First-principles data

| Crystal | System | Functional | Remark | Result |
|---|---|---|---|---|
| clean GaAs(110) surface under +1.5% in-plane strain | reaction PH3(g) → PH2* + H* (dissociative adsorption; PH2 goes to the Ga atom and H to the As atom) at two bonded surface atoms (bare Ga and bare As), periodic surface cell, 1.39 nm² | r2SCAN+rVV10 | - | TS distance between the P and Ga atoms that become bonded 2.37 Å; TS distance between the H and As atoms that become bonded 1.76 Å; d(P–H) at the TS (bond cleaved) 1.81 Å; lower limit of the transition-state imaginary frequency 872 1/cm |
| Ge atom inserted into amorphous Si$_4$O$_5$N$_2$ | charge: 0, configurational average over supercells | DD-PBE0 on r2SCAN geometries | not checked against measurements; a learned potential made the glass | activation barrier for moving 10 Å from the ground-state site 3.72 eV |
| amorphous In-Ga-Zn-O (In:Ga:Zn = 1:1:4) | In atom (bonded to 5 O; 2.85 Å from the defect) at interstitial H (charge -1; as a hydroxyl; nearest metals Zn at 2.3 Å, Zn at 2.7 Å, Zn at 2.7 Å, Ga at 2.8 Å and In at 2.8 Å) | DFT-r2SCAN | such values missed their lab check, which had only other elements; a learned potential made the glass; metals trap two of the electrons, and in HSE06 such forms are almost never as stable as charge +1; includes a lasting rearrangement of the glass | ¹¹⁵In C_Q -207 MHz; EFG asymmetry parameter η 0.71 |
| excess oxygen atom in a-Cu$_{50}$Ta$_{50}$ | one model cell, minimum-energy site, neighbouring Ta atoms at 2.08, 2.16, 2.20, 2.20 and 2.21 Å | DFT-r2SCAN | a most stable site has a host atom moved to another place, and a lower one may have been missed; a learned potential made the glass | QTAIM charge on O -1.37 e; approximate partial molar volume of oxygen (per atom) 4.9 Å^3; max. host atom displacement (Cu moves most) 4.63 Å |
| a-GaZnO (Ga:Zn = 1:5) | O atom (neighbours Zn at 1.82 Å (which has 3 O), Zn at 1.98 Å (4 O), Zn at 2.03 Å (4 O), Zn at 2.03 Å (4 O); 3.03 Å from the defect) at an O vacancy (charge +2; the missing O was bonded to 5 Zn; nearest metals Zn at 2.3 Å, Zn at 2.3 Å, Zn at 2.4 Å, Zn at 2.6 Å and Zn at 2.7 Å) | r2SCAN ΔSCF | not checked against measurements; a learned potential made the glass; includes a lasting rearrangement of the glass; without the cell's charged background, about 0.2 eV higher per unit of positive charge | O 1s binding energy relative to the average for oxygen in the defect-free film 0.73 eV |
| Be at the coincidence-site interface formed by joining Cu(111) to Ru(0001) | most open Cu site substituted, 1 solute/0.72 nm², supercell of 13:12 surface cells, relative rotation 16.1°, strain in Ru -2.7% and -2.7% | DFT-r2SCAN | not checked against measurements; an idealized interface, with no sites tried inside the Ru | dopant or impurity segregation energy, bulk Cu substitutional site as zero (negative if trapped) -0.21 eV |
| bare (100) face of Si with tilted dimers in p(2×2) periodicity | one impact of a neutral 50 eV Kr atom, incidence along the surface normal, lateral distance 1.79 Å to an Si atom at the top and 0.84 Å to an Si atom 1.4 Å below the top, slab temperature 0 K | r2SCAN molecular dynamics | one trajectory, not a mean | end-of-run kinetic energy of the non-escaping atoms at t = 726 fs 8.19 eV; ΔPE at the last time step (726 fs) 19.51 eV; energy lost to the surrounding solid (modeled as damping) by the end of the simulation at 726 fs 20.88 eV |
| IrO(CH$_2$CHCH$_2$)/Ir(100) | - | rev-vdW-DF2 | - | shortest bond between an Ir atom of the adsorbate and an Ir atom of the surface 2.58 Å; shortest C-Ir distance (adsorbate C, surface Ir) 2.12 Å; shortest O-Ir distance (adsorbate O, surface Ir) 1.93 Å; intramolecular Ir–C bond length of the adsorbed species 2.04 Å; length of the C–C bond in the adsorbed state 1.49 Å; intramolecular Ir–O bond length of the adsorbed species 1.88 Å |